{"compound": "CoAs2O6", "space_group": "P-31m", "system": "(10-11) surface, ending in O over O and As", "method": "r2SCAN+U", "moment within spheres of topmost atoms (Co) [μB]": 2.62}
{"compound": "SrRu2O6(0001)", "space_group": "P63/mcm", "system": "half a plane of Sr termination above 3 O", "method": "r²SCAN", "moment within spheres of topmost atoms (Ru) [μB]": 1.34}